First-principles data

Compound & Symmetry & Method & Result \\
\hline
orthorhombic BaCoAs$_{2}$ & Fmm2, No. 42 & r²SCAN & cell volume per atom 23.3 Å^3/atom \\
cubic Cu$_{3}$Co$_{3}$Te$_{2}$O$_{12}$ & I2$_{1}$3, No. 199 & r2SCAN+U & ΔE$_{hull}$ 4 meV/atom; density ρ 6.14 g/cm³; ΔE$_{f}$ with SOC -1.125 eV atom⁻¹ \\
Sr2RhPdIn4 & Amm2 & r²SCAN & ε$_{2}$ at 3 eV excluding the intraband (Drude) term 11; ε$_{2}$ at 5 eV excluding the intraband (Drude) term 4.3 \\
beta-Hg2MoO4 & P21/c & r2SCAN+rVV10 & hole DOS mass m$_{dh}$ 1.1 mₑ; N$_{V}$ (300 K) 3e+19 per cm³; energy separation ΔE to the next valence band 0.02 eV \\
tetragonal Ba$_{4}$SnTe$_{5}$ & I4/mmm, No. 139 & r2SCAN with spin–orbit coupling & spin-orbit-induced spin splitting in the valence band 0.00 meV; valence-band linear Rashba/Dresselhaus spin-splitting coefficient 0.00 eV Å; conduction-band spin splitting Δ$_{c}$ 0.00 meV; conduction band spin splitting parameter α$_{c}$ 0.00 eV Å \\
tetragonal Ag$_{2}$HgO$_{4}$ & I4$_{1}$/a, No. 88 & r²SCAN & cell volume per atom 12.8 Å^3/atom \\
orthorhombic CrV$_{16}$O$_{41}$ & Pmm2, No. 25 & HSE & largest unsigned sphere-projected magnetic moment among chromium sites 1.03 μB; largest unsigned sphere-projected magnetic moment among vanadium sites 0.51 μB; largest unsigned sphere-projected magnetic moment among oxygen sites 0.16 μB \\
tetragonal K$_{2}$TeF$_{6}$ & P4$_{2}$/mnm, No. 136 & r²SCAN & electron effective mass in the ab plane 4.2 mₑ; electron effective mass along c 37 mₑ \\